Computed values

Task: estimate the ωB97M-V/SMD//B3LYP-D4 result for Si-Br bond cleavage in Si(SiH3)3-Br (cluster model of halogen-etched Si) by aqueous OH⁻ (explicit solvation by 6 extra waters, 1 molar etchant, direct channel, not via an adduct) (remark: this method missed its lab check).
Answer: electronic energy of the reactant complex relative to the separated reactants -30.1 kJ/mol and electronic energy of the product complex relative to the separated reactants -148.0 kJ/mol

Q: What does ωB97M-V/SMD//B3LYP-D4 give for the reaction of aqueous HF plus H3O⁺ that breaks the Zr–N bond in a ZrF3-NH2 cluster representing the oxidized surface of zirconium nitride (explicit solvation by 3 extra waters, 1 molar etchant in preassociated form, bond from metal to entering group formed first) (remark: this method missed its lab check; includes the metal's uptake of water; the metal may hold too few waters)?
A: The electronic energy of the reactant complex relative to the separated reactants is -250.7 kJ/mol, the electronic energy of the first transition state relative to the separated reactants (Zr-F forms and H transfer) is -228.8 kJ/mol, the electronic energy of the intermediate relative to the separated reactants (with the bond whole and a new group other than water on the metal) is -256.5 kJ/mol, the electronic energy of the second transition state relative to the separated reactants (Zr-N breaks and H transfer) is -207.1 kJ/mol and the electronic energy of the product complex relative to the separated reactants is -302.1 kJ/mol.

Task: estimate the ωB97M-V/SMD//B3LYP-D4 result for the aqueous cleavage of the Si-Si bond of SiH(OSiH3)(SiH3)-SiH3 (a cluster model of silicon's native oxide) by HF with H3O⁺ (3 further explicit waters, etchant at 1 mol/L, its parts already together, direct path with no adduct) (remark: this method missed its lab check).
Answer: electronic energy of the reactant complex relative to the separated reactants -30.9 kJ/mol, electronic energy of the transition state relative to the separated reactants (Si-F forms, Si-Si breaks and 4 H transfers) 49.5 kJ/mol and electronic energy of the product complex relative to the separated reactants -141.7 kJ/mol

Task: estimate the ωB97M-V/SMD//B3LYP-D4 result for the aqueous Al(OH)F(H2O)-NHAl(OH)2(H2O) + HF + H3O⁺ reaction (Al–N cleavage, AlN cluster model) (explicit solvation by 3 extra waters, 1 molar etchant in preassociated form, bond from metal to entering group formed first) (remark: this method missed its lab check; includes the metal's uptake of water; the metal may hold too few waters; forms with a further bridge, which can be much lower, were left out).
Answer: electronic energy of the reactant complex relative to the separated reactants -151.7 kJ/mol, electronic energy of the first transition state relative to the separated reactants (Al-F forms) -139.1 kJ/mol, electronic energy of the intermediate relative to the separated reactants (with the bond whole and a new group other than water on the metal) -177.8 kJ/mol, electronic energy of the second transition state relative to the separated reactants (Al-N breaks) -126.2 kJ/mol and electronic energy of the product complex relative to the separated reactants -238.5 kJ/mol